Q: What does HSE give for Li5Y3 (space group Amm2) (remark: doubtful)?
A: The mean density of states in a window of roughly ±0.4 eV centred on E$_{F}$ is 0.845 states/eV per atom, the G$_{VRH}$ is 12.30 GPa, the Hill-averaged Young's modulus is 31.59 GPa, the maximum zone-centre vibrational frequency of the computational cell is 343.6 cm^-1, the Poisson's ratio from the Hill-averaged bulk and shear moduli is 0.284 and the longitudinal sound velocity v$_{l}$ (polycrystalline) is 4.079 km s⁻¹.

Task: estimate the GGA-PBEsol result for a Pb dopant on a Ta site in N3 Nb1 Ta2 (space group P6$_{3}$/mmc) (1 in 16).
Answer: mean density of states in a window of roughly ±0.4 eV centred on E$_{F}$ 0.274 states/eV per atom

Q: What does HSE give for a Ni dopant on an Ir site in B1 Ba2 Ir2 Sn2 (space group C2/m) (1 in 8)?
A: The mean density of states in a window of roughly ±0.4 eV centred on E$_{F}$ is 0.337 states/eV per atom.

Q: What does HSE give for B substituting for C (next to 3 Mo and 1 W) in W2MoSiC4 (space group P3m1) (1 in 16)?
A: The mean density of states in a window of roughly ±0.4 eV centred on E$_{F}$ is 0.348 states/eV per atom.

Q: What does GGA-PBEsol give for a neutral Al vacancy in TiTa5Al2C4 (space group P-3m1) (48-atom cell)?
A: The mean density of states in a window of roughly ±0.4 eV centred on E$_{F}$ is 0.335 states/eV per atom.

Task: estimate the r2SCAN+SOC result for Al3 Cu1 Ge2 In1 Mg2 (space group Amm2).
Answer: mean density of states in a window of roughly ±0.4 eV centred on E$_{F}$ 0.293 states/eV per atom and E$_{mix}$ (ref. Mg$_{3}$CuAl$_{3}$Ge$_{2}$ and In$_{3}$CuAl$_{3}$Ge$_{2}$, both P$\bar{6}$2m) 17.61 meV per atom

Task: estimate the r2SCAN+D3(BJ)-ATM result for Mo1 Nb1 S6 W1 (space group P3m1).
Answer: mean density of states in a window of roughly ±0.4 eV centred on E$_{F}$ 0.250 states/eV per atom

Task: estimate the HSE result for Sc substituting for Ca in Ca2LaIn9 (space group P4/mmm) (1 in 4).
Answer: mean density of states in a window of roughly ±0.4 eV centred on E$_{F}$ 0.426 states/eV per atom

Q: What does optB88-vdW give for a neutral Hf-site vacancy (site 1 of 3) in Al2 C2 Hf3 Ta1 (space group P3m1) (32-atom cell)?
A: The mean density of states in a window of roughly ±0.4 eV centred on E$_{F}$ is 0.361 states/eV per atom.

Task: estimate the PBEsol+D3(BJ) result for Ag1 Cu2 (space group I4/mmm).
Answer: mean density of states in a window of roughly ±0.4 eV centred on E$_{F}$ 0.289 states/eV per atom

Task: estimate the r²SCAN result for Hf3 N7 Ti4 (space group R3m).
Answer: mean density of states in a window of roughly ±0.4 eV centred on E$_{F}$ 0.377 states/eV per atom

Q: What does rev-vdW-DF2 give for a B dopant on a C site (site 6 of 7) in C7 Hf2 Nb2 Ta3 (space group I4mm) (14.3% B)?
A: The mean density of states in a window of roughly ±0.4 eV centred on E$_{F}$ is 0.311 states/eV per atom.